Simulation summary

At the r2SCAN level, tetragonal MgCdIn [No. 141] shows a formation energy of -0.08 eV/atom. According to r2SCAN, trigonal LaThTaO6 [No. 150] has a formation energy of -3.67 eV/atom. At the r2SCAN+rVV10 level, monoclinic Y3IrI3 [No. 11] shows a formation energy of -1.31 eV/atom. According to r2SCAN+rVV10, tetragonal InThI [No. 129] has a formation energy of -0.65 eV/atom. At the PBEsol level, tetragonal V2IrB2 [No. 127] shows a formation energy of -0.69 eV/atom. According to r2SCAN, tetragonal RaNbVN4 [No. 107] has a formation energy of -1.11 eV/atom. According to r2SCAN, orthorhombic thorium orthogermanate [No. 40] (spin-unpolarized) has a formation energy of -2.94 eV/atom. At the rev-vdW-DF2 level, trigonal Tl2SnAs2Se6 [No. 147] shows a formation energy of -0.26 eV/atom.